Within a mean-field microkinetic model on optB88-vdW//rev-vdW-DF2 (worse than guessing on published processes), thermal ALD of NiAl on Al/Ni-terminated NiAl(110) from Ni(dmap)2, then AlI3, then H2 (doses: 10 Pa for 2 s then 100 Pa for 10 s then 100 Pa for 10 s, with 5 s purges, dmap: 1-dimethylamino-2-propoxide) (remark: this model missed its lab check; growth from the precursor alone may be false; the model has no sink for the precursor's carbon, so any that stays limits growth; saturation is unsure, as dense layers rebuild the surface; self-limited growth, off the film's composition, with solid Al2O3 favoured; the amount may depend on the film's assumed reach; not yet steady; growth that counts as self-limited may still rise with the dose) is found to have a net Al growth per cycle (400 °C) of 2.2 atoms/nm² and a net Ni growth per cycle (400 °C) of 3.8 atoms/nm².

Within a mean-field microkinetic model on r2SCAN+rVV10//rev-vdW-DF2 (worse than guessing on published processes), Ni$_{2}$Al$_{3}$ grown by thermal ALD on Al-terminated Ni$_{2}$Al$_{3}$(10$\bar{1}$1) with the pulse sequence (EtCp)2Ni → Al(C$_{2}$H$_{5}$)$_{3}$ (doses: 10 Pa for 2 s then 100 Pa for 10 s, with 5 s purges) (remark: this model missed its lab check; the model has no sink for the precursor's carbon, so any that stays limits growth; the cycles deposit an excess of the co-reactant's metal, with solid C favoured; the co-reactant alone keeps depositing its own metal; not yet steady) is found to have a net Al growth per cycle (400 °C) of 13 atoms/nm² and a net Ni growth per cycle (400 °C) of 0.00 atoms/nm².